r2SCAN predicts that Ag3SbS4 (space group P3121) has a magnetic moment of 0.00 μB/atom.
PBE gives Be4BO4N (space group R3m) a mass per unit volume of 3.06 g/cm³, an E_compound − E_competing phases of 79 meV atom⁻¹ and an E_coh of 6.26 eV/atom.
PBE gives lithium fluoroborate (LiBF4) (space group Cmcm) a magnetic moment of 0.00 μB/atom.
r²SCAN+rVV10 gives Cs2TlGaF6 (space group Fm-3m) a volume of 18.8 A^3/atom.
LDA gives Ti3ReFe4 (space group Im-3m) a heat of formation of -0.26 eV/atom.
r²SCAN+U+rVV10 predicts that Tl2FeCl5 (space group Cmcm) has a magnetic moment of 0.00 μB/atom.
r2SCAN gives Li2LaSb2 (space group P-3m1) (nonmagnetic calculation) a heat of formation of -0.89 eV/atom.
r2SCAN gives NaBSe2 (space group Pmna) a magnetic moment of 0.00 μB/atom.